Computed values

With PBEsol on HSE06 geometries, we obtain for a sodium atom occupying a magnesium lattice site neighboring a lithium atom occupying a magnesium lattice site (Na(Mg)–Li(Mg)) in B1 magnesium oxide (charge -1, spin 1/2, about Cs symmetry, nucleus: Mg with 6 O at 2.03 to 2.12 Å, 2.11 Å from the atom with the most spin) (remark: HSE06, which gave the structure, may spread the hole too far) an e²qQ/h for ²⁵Mg of -2.06 MHz and a Voronoi atomic spin population ρ of 0.002 electrons.